First-principles data

BaSr2CdTe4 (P2/m) was studied in optB88-vdW (remark: doubtful: it includes the strain energy of another functional's geometry), where its formation enthalpy equals -1.39 eV atom⁻¹.
Within BLYP+D3(BJ), Cd3SSeTe (Imm2) is found to have a formation enthalpy of -0.53 eV atom⁻¹.
Within PBEsol, SrY2Se4 (P2/m) is found to have a formation enthalpy of -1.95 eV atom⁻¹.
GaAl2C (P63/mmc) was studied in MACE-MPA-0 (machine-learned potential), where its formation enthalpy equals -0.02 eV atom⁻¹.
Within LDA, RbZnP (P-6m2) is found to have a formation enthalpy of -0.45 eV atom⁻¹.
Sc2In3YN6 (P3m1) was studied in MACE-MPA-0 (machine-learned potential), where its formation enthalpy equals -0.77 eV atom⁻¹.
Within PBEsol, Zr3MoC4 (I4/mmm) is found to have a formation enthalpy of -0.67 eV atom⁻¹.
Pd9AuSn2 (P4/mmm) was studied in BLYP (remark: doubtful: it includes the strain energy of another functional's geometry), where its formation enthalpy equals -0.14 eV atom⁻¹.
Within PBEsol, Pb3SnCd2Te6 (P-3m1) is found to have a formation enthalpy of -0.32 eV atom⁻¹.
Within PBEsol, Ba2Mg4Si3GeO14 (Pm) is found to have a formation enthalpy of -2.81 eV atom⁻¹.
Within rev-vdW-DF2, Li2Bi2ZrO4Se2 (I4/mmm) is found to have a formation enthalpy of -1.80 eV atom⁻¹.
TaSi3C4 (Amm2) was studied in HSE06 (remark: doubtful: it includes the strain energy of another functional's geometry), where its formation enthalpy equals 0.03 eV atom⁻¹.
Within r2SCAN, Y2Ni4AlSi3 (P-4m2) is found to have a formation enthalpy of -0.85 eV atom⁻¹.
Fe3Ni2 (P4/mmm) was studied in LDA (remark: doubtful: it includes the strain energy of another functional's geometry), where its formation enthalpy equals 0.00 eV atom⁻¹.
LuC2 (C2/m) was studied in PET-OMat-S (machine-learned potential), where its formation enthalpy equals -0.32 eV atom⁻¹. In experiments on LuC2 (I4/mmm), the formation enthalpy is -117 kJ/mol (298 K).
Within r2SCAN, Hg7S2Te5 (R3m) is found to have a formation enthalpy of -0.16 eV atom⁻¹.